Calculated properties

compound  symmetry  case  functional  remark  result
Mn3Co4Sn  P4/mmm  -  PBEsol+DMFT  -  max. long-lived d moment (PM state) 3.473 Bohr magnetons; largest instantaneous d-shell magnetic moment 3.642 Bohr magnetons
NbWMo  C2/m  under 16 GPa  r2SCAN  -  average volume per atom 15.5 Å3/atom
KReF6  Fm-3m  -  r2SCAN  -  magnetic moment 0.25 Bohr magnetons per atom
GeRhF6  R-3  -  SevenNet-l3i5 (machine-learned potential)  without LO-TO splitting  highest Γ-point phonon frequency 534 1/cm
Ag2ZnSnS3Te  Cm  Cm order with 100% unlike pairs  r2SCAN  -  cell length a 8.161 Å; lattice parameter b 7.839 Å; lattice parameter c 7.425 Å; mass per unit volume 5.216 g/cm^3; average nearest-neighbor distance 2.448 Å
NiWSb2  P63/mmc  -  LDA  -  average volume per atom 18.0 Å3/atom
SnPt3S8  C2/m  -2.4% biaxial strain in the (100) plane  rev-vdW-DF2  doubtful  hole effective mass (harmonic mean over directions) 0.800 m₀
RuFeCoGa  F-43m  -  r2SCAN  -  formation energy per atom -0.23 eV per atom
Ba2Au4CuGe3  P-4m2  -  PET-MAD-S 1.6 (machine-learned potential)  -  elastic modulus C44 34.42 GPa; Hill-averaged Poisson ratio 0.326; longitudinal acoustic velocity (polycrystalline average) 3.284 km/s; speed of sound (shear waves, polycrystal) 1.669 km/s; θD from the mean sound velocity 198.2 K
Ba2MnSe4  Fmmm  uniaxially strained by -2% along [100]  r2SCAN  not the ground state  d_max from Mn to its first coordination shell 2.590 Å; average lateral strain 0.515 %
silver(II) hexafluoroantimonate  P-1  under biaxial strain of -0.8% in the (001) plane  r²SCAN+D3(BJ)  -  energy difference ΔE with respect to the unstrained lattice 0.251 meV/atom; mean in-plane stress σ∥ (positive = tensile) -0.284 GPa
RbLi2AsCl6  R-3  -  SevenNet-l3i5 (machine-learned potential)  -  formation energy per atom -1.43 eV per atom
Be3ZnTe3S  R3m  Cm ordering, 50% unlike pairs  HSE12  -  computed Eg 2.83 eV
Ir2CuAl4  R-3m  -  SCAN  -  density of electronic states g(E) within roughly 0.2 eV on either side of the Fermi level 0.261 states/eV per atom
C15H10O2  P-1  -  HSE06+D3(BJ)  -  lowest zone-center optical phonon frequency (negative if imaginary) 36.08 1/cm
ScGaN2  P-3m1  -  MACE-MPA-0 (machine-learned potential)  -  average volume per atom 10.6 Å3/atom
TiSn3Se8  -  ultrathin sheet, uniaxial strain of +1.5% in the sheet plane, transverse to the shortest primitive vector, no Poisson relaxation  r²SCAN+D3(BJ)  -  CBM depth below vacuum 5.91 eV
BaCdGeS4  P21/m  -  PBEsol  -  formation energy per atom -0.95 eV per atom
C4H9NO4Se  Pc  -  PET-MAD-S 1.6+D3(BJ) (machine-learned potential)  -  average volume per atom 9.6 Å3/atom
ZrNb2WC4  C2/m  -  HISS  -  average volume per atom 11.1 Å3/atom
RhNi7  Fm-3m  under biaxial strain of -2.4% in the (001) plane  PET-OMat-S (machine-learned potential)  -  energy difference ΔE with respect to the unstrained lattice 11.62 meV/atom; mean in-plane stress σ∥ (positive = tensile) -7.279 GPa
Ba2LaSbO6  P4/mmm  -  LDA  doubtful: it includes the strain energy of another functional's geometry  formation energy per atom -2.67 eV per atom
cubic perovskite cesium tin chloride  -  -  LDA  -  longitudinal acoustic velocity (polycrystalline average) 3.553 km/s; speed of sound (shear waves, polycrystal) 1.783 km/s; θD from the mean sound velocity 186.8 K
CuPdAgIn  Pmm2  -  PBEsol  -  density of electronic states g(E) within roughly 0.2 eV on either side of the Fermi level 0.338 states/eV per atom